Computed values

According to harmonic free energies on r²SCAN+rVV10//rev-vdW-DF2, an adlayer of atomic Cl on Co/Si-terminated CoSi2(110) (1.21 nm² cell) (remark: not checked against measurements; rough, and ignores reactions) has an equilibrium coverage (200 °C, under 10 Pa of Cl2) of 9.9 per nm², an equilibrium coverage (300 °C, under 10 Pa of Cl2) of 9.9 per nm² and an equilibrium coverage (400 °C, under 10 Pa of Cl2) of 9.9 per nm².
According to harmonic free energies on RPBE//rev-vdW-DF2, an adsorbate layer of NH3 on Si-terminated RhSi(011) with the MnP structure (axes c > a > b) (cell cross-section 1.58 nm^2) (remark: not checked against measurements; rough, and ignores reactions) has an equilibrium coverage (200 °C, under 10 Pa of NH3) of 0.0 per nm², an equilibrium coverage (300 °C, under 10 Pa of NH3) of 0.0 per nm² and an equilibrium coverage (400 °C, under 10 Pa of NH3) of 0.0 per nm².
According to harmonic free energies on optB88-vdW//rev-vdW-DF2, Mo5Si3(110)-Si surface carrying an atomic O adlayer (cell cross-section 1.01 nm^2) (remark: not checked against measurements; rough, and ignores reactions; a lower bound, as no denser layer was counted) has an equilibrium coverage (200 °C, under 10 Pa of O2) of 23.9 per nm², an equilibrium coverage (300 °C, under 10 Pa of O2) of 23.9 per nm² and an equilibrium coverage (400 °C, under 10 Pa of O2) of 23.9 per nm².
At the harmonic free energies on r²SCAN+rVV10//rev-vdW-DF2 level, N-covered Pt(111) surface (atomic N adlayer) (cell cross-section 1.29 nm^2) (remark: rough, and ignores reactions) shows an equilibrium coverage (200 °C, under 10 Pa of N2) of 0.0 per nm², an equilibrium coverage (300 °C, under 10 Pa of N2) of 0.0 per nm² and an equilibrium coverage (400 °C, under 10 Pa of N2) of 0.0 per nm².
At the harmonic free energies on RPBE//rev-vdW-DF2 level, PF3 adlayer on Si-terminated NiSi2(111) (cell cross-section 1.15 nm^2) (remark: not checked against measurements; rough, and ignores reactions) shows an equilibrium coverage (200 °C, under 10 Pa of PF3) of 0.0 per nm², an equilibrium coverage (300 °C, under 10 Pa of PF3) of 0.0 per nm² and an equilibrium coverage (400 °C, under 10 Pa of PF3) of 0.0 per nm².
According to harmonic free energies on RPBE//rev-vdW-DF2, atomic I overlayer on the Hf-N co-terminated (100) face of HfN (cell cross-section 1.03 nm^2) (remark: not checked against measurements; rough, and ignores reactions) has an equilibrium coverage (200 °C, under 10 Pa of I2) of 5.8 per nm², an equilibrium coverage (300 °C, under 10 Pa of I2) of 4.9 per nm² and an equilibrium coverage (400 °C, under 10 Pa of I2) of 4.9 per nm².
According to harmonic free energies on r²SCAN+rVV10//rev-vdW-DF2, an atomic I adlayer on the Sc/Si-terminated ScSi(010) surface (c < a < b) (cell cross-section 1.16 nm^2) (remark: not checked against measurements; rough, and ignores reactions) has an equilibrium coverage (200 °C, under 10 Pa of I2) of 6.9 per nm², an equilibrium coverage (300 °C, under 10 Pa of I2) of 6.9 per nm² and an equilibrium coverage (400 °C, under 10 Pa of I2) of 6.9 per nm².
According to harmonic free energies on RPBE//rev-vdW-DF2, an atomic bromine overlayer on the Si/Ti-terminated (131) surface of C54-phase TiSi2 (a < b < c setting) (cell cross-section 1.11 nm^2) (remark: not checked against measurements; rough, and ignores reactions) has an equilibrium coverage (200 °C, under 10 Pa of Br2) of 5.4 per nm², an equilibrium coverage (300 °C, under 10 Pa of Br2) of 5.4 per nm² and an equilibrium coverage (400 °C, under 10 Pa of Br2) of 5.4 per nm².
According to harmonic free energies on r²SCAN+rVV10//rev-vdW-DF2, NH3/δ-Ni2Si(100), Ni-terminated surface (lattice constants c > a > b) (cell cross-section 1.05 nm^2) (remark: not checked against measurements; rough, and ignores reactions) has an equilibrium coverage (200 °C, under 10 Pa of NH3) of 1.9 per nm², an equilibrium coverage (300 °C, under 10 Pa of NH3) of 1.0 per nm² and an equilibrium coverage (400 °C, under 10 Pa of NH3) of 0.0 per nm².
According to harmonic free energies on rev-vdW-DF2, PF3 adsorbed on Ru/Si-terminated CsCl-type RuSi(110) (cell cross-section 0.97 nm^2) (remark: not checked against measurements; rough, and ignores reactions) has an equilibrium coverage (200 °C, under 10 Pa of PF3) of 4.1 per nm², an equilibrium coverage (300 °C, under 10 Pa of PF3) of 2.1 per nm² and an equilibrium coverage (400 °C, under 10 Pa of PF3) of 0.0 per nm².
According to harmonic free energies on rev-vdW-DF2, a layer of adsorbed Cl atoms on Mo/Si-terminated tetragonal MoSi2(110) (cell cross-section 1.25 nm^2) (remark: not checked against measurements; rough, and ignores reactions) has an equilibrium coverage (200 °C, under 10 Pa of Cl2) of 9.6 per nm², an equilibrium coverage (300 °C, under 10 Pa of Cl2) of 9.6 per nm² and an equilibrium coverage (400 °C, under 10 Pa of Cl2) of 9.6 per nm².
At the harmonic free energies on r²SCAN+rVV10//rev-vdW-DF2 level, an adlayer of atomic H on Al/Ru-terminated RuAl(110) (1.01 nm² cell) (remark: not checked against measurements; rough, and ignores reactions) shows an equilibrium coverage (200 °C, under 10 Pa of H2) of 7.9 per nm², an equilibrium coverage (300 °C, under 10 Pa of H2) of 7.9 per nm² and an equilibrium coverage (400 °C, under 10 Pa of H2) of 7.9 per nm².
At the harmonic free energies on rev-vdW-DF2 level, Si-terminated HfSi(210) (unit cell with b < c < a) with an adsorbed layer of CO (cell cross-section 1.07 nm^2) (remark: not checked against measurements; rough, and ignores reactions) shows an equilibrium coverage (200 °C, under 10 Pa of CO) of 5.6 per nm², an equilibrium coverage (300 °C, under 10 Pa of CO) of 5.6 per nm² and an equilibrium coverage (400 °C, under 10 Pa of CO) of 0.0 per nm².
At the harmonic free energies on rev-vdW-DF2 level, atomic I overlayer on the Si-Ti co-terminated (0001) face of Ti5Si3 (cell cross-section 1.44 nm^2) (remark: not checked against measurements; rough, and ignores reactions) shows an equilibrium coverage (200 °C, under 10 Pa of I2) of 6.3 per nm², an equilibrium coverage (300 °C, under 10 Pa of I2) of 6.3 per nm² and an equilibrium coverage (400 °C, under 10 Pa of I2) of 6.3 per nm².
According to harmonic free energies on r²SCAN+rVV10//rev-vdW-DF2, O-covered Rh(111) surface (atomic O adlayer) (cell cross-section 1.01 nm^2) (remark: rough, and ignores reactions; a lower bound, as no denser layer was counted) has an equilibrium coverage (200 °C, under 10 Pa of O2) of 15.9 per nm².
According to harmonic free energies on RPBE//rev-vdW-DF2, an adlayer of atomic N on Ni/Si-terminated NiSi(010) (axes b < a < c) (1.16 nm² cell) (remark: not checked against measurements; rough, and ignores reactions) has an equilibrium coverage (200 °C, under 10 Pa of N2) of 0.0 per nm², an equilibrium coverage (300 °C, under 10 Pa of N2) of 0.0 per nm² and an equilibrium coverage (400 °C, under 10 Pa of N2) of 0.0 per nm².